* orthorhombic ordered Ga0.5Al0.5As (Imm2, no. 44), (1 0 0) surface, 7.4 Å film: DFT (PBEsol) WF 5.37 eV
* TaPd6Cu5, (010) film, about 12 Å thick ({110} on the underlying tetragonal axes), with Ni for the outermost Cu: r2SCAN meta-GGA (remark: doubtful) WF 4.71 eV
* LaPtAuAl2, thin (100)-oriented layer, about 9 Å thick (on the ordered crystal's own axes), with Cd for the outermost Al: MGGAC WF 3.88 eV
* tetragonal RuIr2NiAl4 (P4mm, no. 99), (1 1 0) surface, 8.4 Å film: r2SCAN+rVV10 WF 5.00 eV
* trigonal Zr2O (P-3m1, no. 164), (11-20) surface, 4.9 Å film: r2SCAN meta-GGA WF 3.11 eV
* tetragonal ScMn2Ga4 (I4/mmm, no. 139), (1 0 1) surface, 7.9 Å film: DFT (PBEsol) WF 4.69 eV
* hexagonal Mg4IrPdIn2 (P-6m2, no. 187), (11-20) surface, 9.2 Å film: DFT (PBEsol) WF 4.22 eV
* tetragonal hafnium monosulfide (I41md, no. 109), (1 1 0) surface, 17.9 Å film: DFT (PBEsol) WF 2.97 eV
* monoclinic La5Ir2 (C2/c, no. 15), (0 0 1) surface, 3.6 Å film: optB88-vdW WF 1.80 eV
* RbMnSe2 (I-4m2), (100) surface, 5.9 Å film: HSE06 hybrid DFT WF 4.10 eV
* tetragonal TaV4Mo5 (P4/mmm, no. 123), (1 1 0) surface, 8.7 Å film: r2SCAN+SOC WF 4.64 eV
* monoclinic TaMoS2Te2 (Pm, no. 6), nanosheet, 3 layers: HSE06 hybrid DFT (remark: doubtful) WF 5.00 eV